Simulation summary

A nickel-on-indium substitution in cubic In2O3 (in its lowest form at each charge) was studied in r2SCAN (remark: not checked against measurements), where its relaxation volume (charge 0) equals -9.7 Å³.
Within r2SCAN, an aluminum–oxygen divacancy in rhombohedral AlLaO3 (in its lowest form at each charge) (remark: rough, as the host's stress is far from linear; not checked against measurements) is found to have a relaxation volume (charge -1, Fermi level at the valence band top) of 3.5 Å³, a relaxation volume (charge -1, Fermi level at the conduction band bottom) of 4.5 Å³, a slope of the formation energy with tensile biaxial strain in the (001) plane (charge -1, Fermi level at the valence band top) of -56 meV/%, a slope of the formation energy with tensile strain under uniaxial stress along [100] (charge -1, Fermi level at the valence band top, minimum over orientations) of -39 meV/% and a slope of the formation energy with tensile strain under uniaxial stress along [100] (charge -1, Fermi level at the valence band top, maximum over orientations) of 7 meV/%.
Within DD-r²SCAN, a substitutional technetium atom in diamond (C) (in its lowest form at each charge) is found to have a relaxation volume (charge -1, Fermi level at the valence band top) of 13.3 Å³, a relaxation volume (charge -1, Fermi level at the conduction band bottom) of 12.4 Å³, a slope of the formation energy with tensile biaxial strain in the (001) plane (charge -1, Fermi level at the valence band top) of -696 meV/% and a slope of the formation energy with tensile strain under uniaxial stress along [110] (charge -1, Fermi level at the valence band top) of -345 meV/%.
A pair made of a tungsten-on-indium substitution and interstitial oxygen in ZnGaInO4 (space group P2/m, monoclinic) (with its cations ordered, in its lowest form at each charge) was studied in DD-r²SCAN (remark: not checked against measurements), where its relaxation volume (charge +1, Fermi level at the valence band top) equals 8.2 Å³, its relaxation volume (charge +1, Fermi level at the conduction band bottom) equals 11.9 Å³, its slope of the formation energy with tensile biaxial strain in the (001) plane (charge +1, Fermi level at the valence band top) equals 51 meV/% and its slope of the formation energy with tensile strain under uniaxial stress along [100] (charge +1, Fermi level at the valence band top) equals -60 meV/%.
Within r2SCAN, interstitial C in monoclinic HfO2 (space group P21/c) (in its lowest form at each charge) (remark: not checked against measurements) is found to have a relaxation volume (charge +2, Fermi level at the valence band top) of 4.9 Å³, a relaxation volume (charge +2, Fermi level at the conduction band bottom) of 6.6 Å³, a slope of the formation energy with tensile biaxial strain in the (001) plane (charge +2, Fermi level at the valence band top) of -126 meV/% and a slope of the formation energy with tensile strain under uniaxial stress along [100] (charge +2, Fermi level at the valence band top) of 5 meV/%.
Within DD-r²SCAN, a pair made of a nitrogen-on-oxygen substitution and an oxygen vacancy defect in hexagonal La2O3 (in its lowest form at each charge) (remark: not checked against measurements) is found to have a relaxation volume (charge -1, Fermi level at the valence band top) of 10.1 Å³, a relaxation volume (charge -1, Fermi level at the conduction band bottom) of 9.6 Å³, a slope of the formation energy with tensile biaxial strain in the (001) plane (charge -1, Fermi level at the valence band top) of -132 meV/% and a slope of the formation energy with tensile strain under uniaxial stress along [100] (charge -1, Fermi level at the valence band top) of -25 meV/%.
Within r2SCAN, an interstitial silicon atom in monoclinic ZrO2 (in the lowest form on its migration path) (remark: an unsure charge correction; not checked against measurements) is found to have a relaxation volume (charge +4, Fermi level at the valence band top) of 8.0 Å³ and a relaxation volume (charge +4, Fermi level at the conduction band bottom) of 8.5 Å³.
Within HSE06, a pair made of a carbon-on-silicon substitution and an oxygen vacancy defect in low quartz (SiO2) (in its lowest form at each charge) (remark: depends on the cell's size; not checked against measurements) is found to have a relaxation volume (charge -2, Fermi level at the valence band top) of -17.7 Å³, a relaxation volume (charge -2, Fermi level at the conduction band bottom) of -51.3 Å³, a slope of the formation energy with tensile biaxial strain in the (001) plane (charge -2, Fermi level at the valence band top) of 41 meV/%, a slope of the formation energy with tensile strain under uniaxial stress along [100] (charge -2, Fermi level at the valence band top, minimum over orientations) of -38 meV/% and a slope of the formation energy with tensile strain under uniaxial stress along [100] (charge -2, Fermi level at the valence band top, maximum over orientations) of 75 meV/%.
O bound to the Ti vacancy in AlTiN2 (space group I41/amd, tetragonal) (O next to 1 N and 1 Al, one Al atom moved from its own site to a site of Ti, host N displaced off the lattice sites) was studied in r2SCAN (remark: rough, from a coarse k-mesh), where its relaxation volume equals 3.3 Å³.
Within r2SCAN, an iron-on-silicon substitution in MoSi2 (space group I4/mmm, tetragonal) is found to have a relaxation volume (225-site supercell) of 2.2 Å³, a distance from the defect atom to the nearest Si atom of 2.55 Å, a Bader charge of the Fe defect atom of 0.35 e and a local magnetic moment of the Fe defect atom along the cell's of 3.19 μB.
A pair made of an oxygen-on-fluorine substitution and a calcium vacancy defect in fluorite CaF2 (in its lowest form at each charge) was studied in r2SCAN (remark: not checked against measurements), where its relaxation volume (charge -2, Fermi level at the valence band top) equals 18.6 Å³ and its relaxation volume (charge -2, Fermi level at the conduction band bottom) equals -2.9 Å³.
Within r2SCAN, Ga on Al's site next to O on N's site in wurtzite AlN (space group P63mc) (in its lowest form at each charge) (remark: not checked against measurements) is found to have a relaxation volume (charge -1, Fermi level at the valence band top) of 6.5 Å³, a relaxation volume (charge -1, Fermi level at the conduction band bottom) of -0.3 Å³, a slope of the formation energy with tensile biaxial strain in the (001) plane (charge -1, Fermi level at the valence band top) of -202 meV/%, a slope of the formation energy with tensile strain under uniaxial stress along [100] (charge -1, Fermi level at the valence band top, minimum over orientations) of -90 meV/% and a slope of the formation energy with tensile strain under uniaxial stress along [100] (charge -1, Fermi level at the valence band top, maximum over orientations) of -37 meV/%.
A pair made of a carbon-on-arsenic substitution and an interstitial hydrogen atom in zinc-blende AlAs (space group F-43m, cubic) (in its lowest form at each charge) was studied in HSE06 (remark: not checked against measurements), where its relaxation volume (charge 0) equals -13.6 Å³, its slope of the formation energy with tensile biaxial strain in the (001) plane (charge 0) equals 67 meV/%, its slope of the formation energy with tensile strain under uniaxial stress along [110] (charge 0, minimum over orientations) equals 7 meV/% and its slope of the formation energy with tensile strain under uniaxial stress along [110] (charge 0, maximum over orientations) equals 58 meV/%.
H trapped at a vacancy of Ti in TiAl3 (space group I4/mmm) (H next to 1 Ti and 3 Al) was studied in r2SCAN (remark: rough, from a coarse k-mesh), where its relaxation volume equals -1.2 Å³.
Within r2SCAN, interstitial H in Rh (space group Fm-3m) is found to have a relaxation volume (216-site supercell) of 2.6 Å³, a distance from the defect atom to the nearest Rh atom of 1.94 Å and a Bader charge of the H defect atom of -0.10 e.
A pair made of a nitrogen-on-oxygen substitution and an aluminum vacancy defect in theta-Al2O3 (in its lowest form at each charge) was studied in r2SCAN (remark: not checked against measurements), where its relaxation volume (charge -2, Fermi level at the valence band top) equals -0.4 Å³ and its relaxation volume (charge -2, Fermi level at the conduction band bottom) equals -14.7 Å³.